Computed values

| Formula | Symmetry | Method | Remark | Energy relative to the P2/c structure [meV/atom] |
|---|---|---|---|---|
| Hf1 Te4 Ti1 | P2/m, #10 | DFT-LDA | doubtful: it includes the strain energy of another functional's geometry | 0.340 |